* cleavage of the NH–O bond in gas-phase HNO: CCSD(T)//ωB97X-D3(BJ) (remark: not checked against measurements) 0 K bond dissociation energy 5.02 eV
* amorphous In-Ga-Zn oxide (In:Ga:Zn = 10:1:1), O atom (neighbours In at 2.11 Å (which has 5 O), In at 2.19 Å (6 O), In at 2.24 Å (5 O), In at 2.33 Å (6 O)), defect-free, quenched sample 1: r2SCAN meta-GGA (remark: not checked against measurements; a learned potential made the glass) O 1s binding energy shift in the initial-state approximation, relative to the O mean in the pristine film 0.12 eV